Computed values

crystal; system; functional; remark; shortest edge of the pseudocubic cell [Å]; middle edge of the pseudocubic cell [Å]; longest edge of the pseudocubic cell [Å]
La-doped polar orthorhombic ZrO2 (Pca2₁) with La on 6.25% of cation sites and charge-compensating vacancies on 1.56% of O sites; +3% biaxial strain relative to the polar phase's (001) plane, lowest-energy orientation for this phase, one Zr30La2O63 SQS cell; r²SCAN+rVV10; not checked against measurements; 5.002; 5.239; 5.459